Computed values

According to MGGAC, La$_{2}$HfZrN$_{2}$O$_{4}$ (space group C2, No. 5) has a CBM effective mass of 0.67 m₀.
At the r²SCAN level, ZrTiPd (space group P4/nmm) (remark: without LO-TO splitting) shows a top zone-centre optical mode of 294 cm-1.